DFT results

Crystal, Symmetry, Case, Functional, Result
Mo2SSe3, -, "sheet, +0.8% uniaxial strain along a shortest lattice vector", Stillinger-Weber (force field), "strain energy E_s 0.601 meV/atom; in-plane uniaxial stress (+ tensile, − compressive) 0.780 N/m"
HfTi2NbN4, P2/m, shear strain of +2.25% between the [100] and [010] directions, PET-OMat-S (machine-learned potential), strain energy E_s 2.168 meV/atom; τ 2.983 GPa
BST50 (BaSrTi2O6), I4mm, "+2% (100) biaxial strain, out-of-plane dimension fixed", PET-OMat-S (machine-learned potential), strain energy E_s 8.152 meV/atom; average in-plane stress (tensile positive) 4.774 GPa
SnGeBi2Te5, R3m, -0.5% equibiaxial strain in (0001), rev-vdW-DF2, strain energy E_s 0.398 meV/atom; average in-plane stress (tensile positive) -0.341 GPa